Relaxed structures from a DFT study of the etch step (*Ge)2(*GeBr)GeBr + H2O(g) + H2O(g) → (*Ge)2(*GeBr)Ge(OH) + HBr(g) + H2O(g) (H2O replacing Br, with a second H2O as the proton's relay) on Ge(100)-(2×1), with one Br on each dimer atom

They can include metastable forms, forms that only their symmetry keeps from distorting, and reference structures, such as a clean host or a free molecule. Many lattices were held, and may come from another functional. Learned potentials proposed many of the starting structures, and made any amorphous part.

A slab (8 Br, 56 Ge, 20 H and 2 O atoms), relaxed in r2SCAN+rVV10 with the first 32 atoms held:
86
Lattice="11.3135 0 0 0 11.3135 0 0 0 27.5" pbc="T T F"
H 3.677 0.849 6.007
H 9.331 0.846 6
H 4.808 1.98 6.007
H 10.467 1.982 6
H 0.846 3.674 6
H 6.505 3.677 6.007
H 1.982 4.811 6
H 7.637 4.808 6.007
H 3.674 6.503 6
H 9.334 6.505 6.007
H 4.811 7.639 6
H 10.465 7.637 6.007
H 0.849 9.334 6.007
H 6.503 9.331 6
H 1.98 10.465 6.007
H 7.639 10.467 6
Ge 2.828 0 6.937
Ge 8.485 0 6.937
Ge 0 2.828 6.937
Ge 5.657 2.828 6.937
Ge 2.828 5.657 6.937
Ge 8.485 5.657 6.937
Ge 0 8.485 6.937
Ge 5.657 8.485 6.937
Ge 1.414 1.414 8.352
Ge 7.071 1.414 8.352
Ge 4.243 4.243 8.352
Ge 9.899 4.243 8.352
Ge 1.414 7.071 8.352
Ge 7.071 7.071 8.352
Ge 4.243 9.899 8.352
Ge 9.899 9.899 8.352
Ge 11.296 0.019 9.766
Ge 8.506 2.808 9.763
Ge 2.799 2.853 9.763
Ge 0.022 5.637 9.763
Ge 5.636 5.679 9.763
Ge 2.85 8.465 9.767
Ge 8.47 8.503 9.764
Ge 5.677 11.286 9.76
Ge 4.232 1.405 11.084
Ge 7.075 4.245 11.099
Ge 9.913 7.08 11.102
Ge 1.415 9.898 11.109
Ge 9.901 1.415 11.256
Ge 1.411 4.247 11.262
Ge 4.245 7.072 11.259
Ge 7.071 9.889 11.256
Ge 5.644 2.818 12.442
Ge 8.503 5.663 12.467
Ge 0.01 8.49 12.497
Ge 2.831 11.311 12.49
Ge 11.302 2.836 12.724
Ge 2.83 5.659 12.718
Ge 5.666 8.472 12.727
Ge 8.483 11.312 12.709
Ge 1.472 1.359 14.035
Ge 7.002 1.494 13.988
Ge 4.335 4.181 13.995
Ge 9.816 4.317 14.035
Ge 7.155 6.985 14.03
Ge 1.349 7.124 14.049
Ge 9.961 9.843 14.04
Ge 4.182 9.948 14.042
Ge 5.138 0.533 15.257
Ge 3.363 2.32 15.257
Ge 7.967 3.322 15.296
Ge 6.169 5.141 15.308
Ge 10.796 6.167 15.32
Ge 9.016 7.964 15.294
Ge 2.299 9.012 15.3
Ge 0.528 10.796 15.296
Br 4.996 6.16 17.039
Br 8.955 2.258 17.1
Br 0.197 5.64 17.444
Br 8.448 8.676 17.439
Br 5.662 0.015 17.465
Br 2.825 2.827 17.465
O 8.134 5.356 17.503
Br 2.735 8.672 17.545
Br 0.146 11.228 17.537
H 8.004 6.23 17.891
H 7.522 4.761 17.976
H 6.357 2.482 18.327
O 6.203 3.435 18.322
H 5.242 3.538 18.306

A slab (8 Br, 56 Ge, 20 H and 2 O atoms), relaxed in r2SCAN+rVV10 with the first 32 atoms held:
86
Lattice="11.3135 0 0 0 11.3135 0 0 0 27.5" pbc="T T F"
H 3.677 0.849 6.007
H 9.331 0.846 6
H 4.808 1.98 6.007
H 10.467 1.982 6
H 0.846 3.674 6
H 6.505 3.677 6.007
H 1.982 4.811 6
H 7.637 4.808 6.007
H 3.674 6.503 6
H 9.334 6.505 6.007
H 4.811 7.639 6
H 10.465 7.637 6.007
H 0.849 9.334 6.007
H 6.503 9.331 6
H 1.98 10.465 6.007
H 7.639 10.467 6
Ge 2.828 0 6.937
Ge 8.485 0 6.937
Ge 0 2.828 6.937
Ge 5.657 2.828 6.937
Ge 2.828 5.657 6.937
Ge 8.485 5.657 6.937
Ge 0 8.485 6.937
Ge 5.657 8.485 6.937
Ge 1.414 1.414 8.352
Ge 7.071 1.414 8.352
Ge 4.243 4.243 8.352
Ge 9.899 4.243 8.352
Ge 1.414 7.071 8.352
Ge 7.071 7.071 8.352
Ge 4.243 9.899 8.352
Ge 9.899 9.899 8.352
Ge 11.294 0.02 9.762
Ge 2.809 2.848 9.763
Ge 8.505 2.809 9.765
Ge 0.021 5.636 9.763
Ge 5.636 5.677 9.762
Ge 2.847 8.466 9.765
Ge 8.467 8.504 9.763
Ge 5.677 11.293 9.763
Ge 4.242 1.414 11.101
Ge 7.069 4.243 11.103
Ge 9.9 7.071 11.102
Ge 1.412 9.9 11.104
Ge 9.901 1.414 11.254
Ge 1.416 4.243 11.254
Ge 4.244 7.07 11.255
Ge 7.072 9.898 11.252
Ge 2.827 0.002 12.481
Ge 5.653 2.828 12.479
Ge 8.484 5.659 12.479
Ge 11.312 8.485 12.483
Ge 8.485 0 12.711
Ge 0.002 2.829 12.711
Ge 2.829 5.657 12.715
Ge 5.658 8.485 12.713
Ge 1.475 1.351 14.033
Ge 7.015 1.486 14.02
Ge 4.309 4.183 14.033
Ge 9.839 4.31 14.019
Ge 7.135 7.01 14.032
Ge 1.351 7.135 14.029
Ge 9.963 9.841 14.031
Ge 4.179 9.963 14.025
Ge 5.143 0.52 15.277
Ge 3.357 2.303 15.283
Ge 7.983 3.344 15.287
Ge 6.197 5.122 15.283
Ge 10.792 6.176 15.286
Ge 9.011 7.965 15.287
Ge 2.306 9.008 15.285
Ge 0.52 10.793 15.298
Br 8.466 2.72 17.445
Br 11.295 0.021 17.471
Br 2.825 2.837 17.472
Br 11.305 5.604 17.457
Br 5.661 5.654 17.473
Br 2.842 8.439 17.454
Br 8.471 8.495 17.466
Br 5.648 11.263 17.461
H 6.048 3.44 19.16
H 5.07 2.288 19.298
H 8.116 0.432 19.756
O 5.78 2.74 19.769
O 8.238 1.322 20.098
H 7.349 1.722 20.066

A slab (8 Br, 56 Ge, 20 H and 2 O atoms), relaxed in r2SCAN+rVV10 with the first 32 atoms held:
86
Lattice="11.3135 0 0 0 11.3135 0 0 0 27.5" pbc="T T F"
H 3.677 0.849 6.007
H 9.331 0.846 6
H 4.808 1.98 6.007
H 10.467 1.982 6
H 0.846 3.674 6
H 6.505 3.677 6.007
H 1.982 4.811 6
H 7.637 4.808 6.007
H 3.674 6.503 6
H 9.334 6.505 6.007
H 4.811 7.639 6
H 10.465 7.637 6.007
H 0.849 9.334 6.007
H 6.503 9.331 6
H 1.98 10.465 6.007
H 7.639 10.467 6
Ge 2.828 0 6.937
Ge 8.485 0 6.937
Ge 0 2.828 6.937
Ge 5.657 2.828 6.937
Ge 2.828 5.657 6.937
Ge 8.485 5.657 6.937
Ge 0 8.485 6.937
Ge 5.657 8.485 6.937
Ge 1.414 1.414 8.352
Ge 7.071 1.414 8.352
Ge 4.243 4.243 8.352
Ge 9.899 4.243 8.352
Ge 1.414 7.071 8.352
Ge 7.071 7.071 8.352
Ge 4.243 9.899 8.352
Ge 9.899 9.899 8.352
Ge 11.293 0.02 9.762
Ge 2.809 2.849 9.765
Ge 8.504 2.809 9.764
Ge 0.021 5.637 9.762
Ge 5.635 5.678 9.762
Ge 2.847 8.465 9.763
Ge 8.468 8.504 9.764
Ge 5.677 11.294 9.763
Ge 4.244 1.416 11.104
Ge 7.068 4.244 11.102
Ge 9.902 7.07 11.104
Ge 1.412 9.898 11.101
Ge 9.899 1.414 11.253
Ge 1.414 4.243 11.255
Ge 4.243 7.072 11.254
Ge 7.071 9.898 11.253
Ge 2.827 0 12.475
Ge 5.656 2.832 12.486
Ge 8.483 5.657 12.478
Ge 0.002 8.484 12.484
Ge 8.485 0.001 12.711
Ge 11.312 2.829 12.712
Ge 2.829 5.658 12.714
Ge 5.656 8.486 12.713
Ge 1.473 1.347 14.024
Ge 7.007 1.476 14.028
Ge 4.308 4.188 14.037
Ge 9.831 4.303 14.027
Ge 7.132 7.005 14.026
Ge 1.356 7.134 14.034
Ge 9.962 9.838 14.027
Ge 4.172 9.96 14.022
Ge 5.135 0.515 15.284
Ge 3.353 2.299 15.269
Ge 7.959 3.348 15.289
Ge 6.182 5.138 15.299
Ge 10.783 6.185 15.274
Ge 9 7.97 15.286
Ge 2.311 9.005 15.296
Ge 0.524 10.786 15.289
Br 11.294 0.004 17.466
Br 2.771 2.796 17.457
Br 8.504 2.807 17.464
Br 11.293 5.635 17.467
Br 5.68 5.747 17.463
Br 2.945 8.512 17.456
Br 8.457 8.505 17.457
Br 5.67 11.302 17.46
H 2.287 5.965 18.788
H 3.351 4.911 19.036
O 2.824 5.579 19.493
H 3.98 6.915 19.922
O 4.61 7.66 19.966
H 4.621 7.916 20.893

A slab (7 Br, 56 Ge, 17 H and 1 O atoms), relaxed in r2SCAN+rVV10 with the first 32 atoms held:
81
Lattice="11.3135 0 0 0 11.3135 0 0 0 27.5" pbc="T T F"
H 3.677 0.849 6.007
H 9.331 0.846 6
H 4.808 1.98 6.007
H 10.467 1.982 6
H 0.846 3.674 6
H 6.505 3.677 6.007
H 1.982 4.811 6
H 7.637 4.808 6.007
H 3.674 6.503 6
H 9.334 6.505 6.007
H 4.811 7.639 6
H 10.465 7.637 6.007
H 0.849 9.334 6.007
H 6.503 9.331 6
H 1.98 10.465 6.007
H 7.639 10.467 6
Ge 2.828 0 6.937
Ge 8.485 0 6.937
Ge 0 2.828 6.937
Ge 5.657 2.828 6.937
Ge 2.828 5.657 6.937
Ge 8.485 5.657 6.937
Ge 0 8.485 6.937
Ge 5.657 8.485 6.937
Ge 1.414 1.414 8.352
Ge 7.071 1.414 8.352
Ge 4.243 4.243 8.352
Ge 9.899 4.243 8.352
Ge 1.414 7.071 8.352
Ge 7.071 7.071 8.352
Ge 4.243 9.899 8.352
Ge 9.899 9.899 8.352
Ge 11.293 0.02 9.763
Ge 2.811 2.846 9.763
Ge 8.506 2.808 9.764
Ge 0.019 5.636 9.762
Ge 5.637 5.677 9.762
Ge 2.845 8.468 9.765
Ge 8.468 8.503 9.763
Ge 5.678 11.293 9.762
Ge 4.246 1.416 11.104
Ge 7.072 4.243 11.102
Ge 9.898 7.068 11.105
Ge 1.412 9.903 11.108
Ge 1.415 4.24 11.249
Ge 7.074 9.899 11.249
Ge 9.9 1.413 11.256
Ge 4.242 7.072 11.25
Ge 2.828 0.007 12.483
Ge 5.658 2.832 12.483
Ge 8.481 5.656 12.485
Ge 11.309 8.484 12.483
Ge 0.002 2.826 12.713
Ge 2.828 5.651 12.703
Ge 5.661 8.486 12.703
Ge 8.49 11.307 12.715
Ge 1.476 1.351 14.041
Ge 7.007 1.466 14.026
Ge 4.31 4.191 14.028
Ge 9.841 4.302 14.03
Ge 7.123 7.006 14.028
Ge 1.348 7.125 14.018
Ge 9.964 9.832 14.043
Ge 4.182 9.961 14.018
Ge 5.13 0.52 15.283
Ge 3.357 2.317 15.28
Ge 7.947 3.359 15.261
Ge 6.179 5.14 15.3
Ge 10.788 6.179 15.285
Ge 8.995 7.954 15.287
Ge 2.318 8.989 15.273
Ge 0.533 10.78 15.295
O 5.794 5.57 16.983
Br 2.939 8.377 17.409
Br 11.296 0.023 17.467
Br 2.899 2.909 17.466
Br 8.367 2.934 17.509
Br 0.016 5.634 17.461
Br 8.414 8.43 17.468
Br 5.674 11.301 17.461
H 6.23 4.967 17.603
